DFT results

| crystal | space group | case | functional | average surface energy [J/m²] | average tensile surface stress (τ11 + τ22)/2 [N/m] |
|---|---|---|---|---|---|
| intermetallic La₂MgPd₄Al₃(001) surface | P4̄m2 | La-terminated, with Al beneath and, on the other side, Pd-terminated, with MgAl beneath | r²SCAN | 1.30 | 0.5 |